DFT results

With r²SCAN, we obtain for a Rh vacancy defect in Rh2Si (Pnma) (the 4c Rh site whose nearest neighbor is Si at 2.47 Å) a relaxation volume V_rel calculated with a supercell of 192 lattice sites of -3.4 Å^3 and a shortest vacancy–Si distance of 2.47 Å. Calculations on N on the C site paired with the F interstitial in 4H-SiC (4H polytype, charge 0, on the C site with 4 Si at 1.89 Å, atom: N with 4 Si at 1.82 to 2.02 Å and 1 F at 2.21 Å, part of the defect) with r2SCAN ΔSCF (remark: such values missed their lab check) yield a N 1s core-level binding energy shift relative to substitutional N on the C site in charge state +1 of -0.98 eV, a N 1s initial-state CLS vs. N_C (q = +1) of -1.00 eV and a N 1s XPS shift due to final-state effects (referenced to nitrogen substituting for carbon in the +1 charge state) of 0.02 eV. Calculations on an Al vacancy defect in cubic AlAs (in its lowest form at each charge) with HSE06 (remark: the same atoms are lower as another defect; the spin is unsure; not checked against measurements) yield an ε(+1/0) − E_VBM at ΔV/V = -1.5% (hydrostatic) of 0.011 eV, an ε(+1/0) − E_VBM at ΔV/V = +1.5% (hydrostatic) of 0.159 eV, an E_v-referenced +1/0 charge-state transition energy at +2% biaxial strain in the (001) plane, most favourable orientation of 0.102 eV, a defect level E(+1/0) − E_v in the most stable orientation, uniaxially stressed along [110] to -1% strain of 0.008 eV and a defect level E(+1/0) − E_v in the most stable orientation, uniaxially stressed along [110] to +1% strain of 0.090 eV. Calculations on the reaction SiH3(g) + Cl* → SiH3Cl(g) (abstraction by a radical) at a surface Ge atom on Ge(001)-(2×1):Cl (2.56 nm² cell) with r2SCAN+rVV10 (remark: not checked against measurements) yield a reaction energy after desorption of the gaseous product, relative to the separated reactants of -1.04 eV, a product-complex energy relative to the separated reactants (products adsorbed, not yet desorbed) of -1.32 eV and a desorption energy of the volatile product of 0.28 eV. With r2SCAN+rVV10//rev-vdW-DF2, we obtain for Cl adsorbed on the Si-terminated (112) surface of tetragonal MoSi2 with 7.3 preadsorbed N atoms per nm² (1.24 nm² cell) (remark: the same calculation in rev-vdW-DF2 missed its lab check on clean surfaces; the surface itself rearranges; the layer has a lower arrangement that the search missed; may include a further rebuilding of the surface) an adsorption energy ΔE_ads (exothermic negative) of -3.88 eV and a shift in adsorption energy vs. the clean surface (positive if weaker) of 0.00 eV. Calculations on Cu_2 cluster adsorbed on Ag(111) (lowest form found, unreacted with the surface) with r2SCAN+rVV10 (remark: this method missed its lab check) yield a binding energy per atom relative to isolated adatoms (positive = bound) of 0.13 eV, an energy cost of splitting off one atom as an isolated adatom of 0.26 eV, an excess energy per atom relative to the bulk metal of 1.25 eV and a binding energy per atom relative to free atoms (positive = bound) of 2.88 eV. Calculations on the gas-phase dissociative ionization e⁻ + BMe(NMe2) → BMe + NMe2⁺ + 2 e⁻ with B2GP-PLYP-D3(BJ)//ωB97X-D3(BJ) (remark: not checked against measurements; a ground state's spin is unsure; the ion is taken intact, though it has a lower isomer) yield a minimum energy thermochemically required for the reaction at 0 K of 13.03 eV. Calculations on gaseous As(CF3)3 (name: tris(trifluoromethyl)arsine) with ωB97X-D3(BJ) yield an As Hirshfeld charge of 0.21 e and a Hirshfeld charge on each trifluoromethyl ligand of -0.07 e. With r2SCAN+rVV10, we obtain for one He atom on free-standing graphene with a divacancy whose 4 rim atoms are replaced by O (at the transition state for passing through) a perpendicular distance to the sheet mid-plane of 0.00 Å, an in-plane radial distance r from the defect center of 0.00 Å, a Bader charge q on the He atom of -0.02 e, a distance from the guest He to the nearest O atom in the sheet of 1.95 Å, an average in-plane displacement of the opening's nearest atoms away from the guest of 0.06 Å and a displacement of the most displaced sheet atom of 0.06 Å. With r2SCAN+rVV10, we obtain for a free-standing (100) film of 6 cation layers cut from body-centred tetragonal (P42/mnm) GaN (indexed on a 5.5 × 5.5 × 3.2 Å cell, bare) (remark: not checked against measurements) an effective coordination number (ECN) in cation layer 1 from the surface, top and bottom averaged of 3.4, an effective coordination number (ECN) in cation layer 2 from the surface, top and bottom averaged of 3.9 and an effective coordination number (ECN) in cation layer 3 from the surface, top and bottom averaged of 4.0. With r2SCAN+SOC, we obtain for YPtSi (Pnma) (r2SCAN structure, axes b < a < c) an average Fermi velocity of 5.32 ×10⁵ m/s. With ωB97X-D3(BJ), we obtain for the pre-reactive complex for the protonolysis reaction ZrCl4 + H2O2 → Zr(OOH)Cl3 + HCl in the gas phase (singlet) a d(H–Cl) for the bond formed by the reaction of 2.31 Å and a H-Cl Mayer bond order (bond formed by the reaction) of 0.07. Calculations on the reaction CN* → C* + N* on Al/Ir-terminated IrAl(110) with harmonic transition-state theory on r2SCAN+rVV10//rev-vdW-DF2 (remark: the same calculation in rev-vdW-DF2 missed its lab check on barriers) yield a 200 °C forward rate constant, log10(k/s⁻¹) of -14.7, a 300 °C forward rate constant, log10(k/s⁻¹) of -9.9, a 400 °C forward rate constant, log10(k/s⁻¹) of -6.6 and a log10(k_rev/s⁻¹) at 300 °C, per site at unit coverages of 0.1. With r2SCAN+rVV10, we obtain for Al_2 cluster adsorbed on Ti(0001) (lowest form found, unreacted with the surface) (remark: this method missed its lab check; the slab's magnetism may be an artefact) a binding energy per atom relative to isolated adatoms (positive = bound) of 0.17 eV, an energy cost of splitting off one atom as an isolated adatom of 0.34 eV, an excess energy per atom relative to the bulk metal of -0.09 eV and a binding energy per atom relative to free atoms (positive = bound) of 3.83 eV. Calculations on the surface reaction CCHCHC_ads → CCHCC_ads + H_ads on single-crystal Co(0001) with harmonic transition-state theory on r2SCAN+rVV10//rev-vdW-DF2 (remark: the same calculation in rev-vdW-DF2 missed its lab check on barriers; its magnetic state may differ from rev-vdW-DF2's) yield a 200 °C forward rate constant, log10(k/s⁻¹) of 1.8, a 300 °C forward rate constant, log10(k/s⁻¹) of 3.8, a 400 °C forward rate constant, log10(k/s⁻¹) of 5.2 and a log10(k_rev/s⁻¹) at 300 °C, per site at unit coverages of 2.5. Calculations on tetrakis(dimethylamido)hafnium adsorbed on methylated amorphous SiO2 as a model for SiOCH, with 2.8 Si–CH3 nm⁻² and 1.4 OH nm⁻² (1.45 nm² cell, gas at 10 Pa) with transition-state theory on optB88-vdW//r2SCAN+rVV10 (remark: not checked against measurements; one patch of a glass that a learned potential made; the slab may have a lower form) yield a log10 of the equilibrium fractional coverage by the intact molecule at 250 °C, ignoring reactions of -6.5.